DFT results

Calculations on orthorhombic Sr$_2$Au$_2$Ge$_3$ (space group Cmcm) with PET-OMat-S (machine-learned potential) yield an energy of formation of -0.55 eV/atom.

Calculations on a neutral Ir vacancy in cubic NbIrNi$_4$ (space group F-43m) (calculated in a cell of 24 atoms) with DFT-PBEsol yield a density of states within about 0.4 eV of the Fermi level of 1.077 states/eV per atom.